{"formula": "bare Cu(111) slab", "case": "O atom (bonded to Ru) of intact adsorbed RuO4, coverage 1.14 per nm²", "xc": "r²SCAN ΔSCF on r²SCAN+rVV10 geometries", "remark": "not checked against measurements; a charge-transfer final state, so the main line may lie higher", "O 1s core-level shift (CLS) from O bound to Ru in gas-phase RuO₄ after conversion to the vacuum scale by adding the adsorbate-free surface's work function [eV]": -4.95, "O 1s final-state shift (screening part only) vs. Ru-bonded O in RuO₄(g), after adding the adsorbate-free surface work function [eV]": -3.31}
{"formula": "an isolated pair of neutral Sn and Te atoms", "case": "lowest electronic state found, relative to the separate atoms", "xc": "scalar-relativistic Hartree-Fock", "remark": "not checked against measurements", "pair potential V(r) at r = 1.4 Å [eV]": 56.42, "pair potential V(r) at r = 1.5 Å [eV]": 37.76, "pair potential V(r) at r = 1.6 Å [eV]": 25.03, "pair potential V(r) at r = 1.8 Å [eV]": 10.00, "pair potential V(r) at r = 2 Å [eV]": 2.710, "pair potential V(r) at r = 2.2 Å [eV]": -0.566}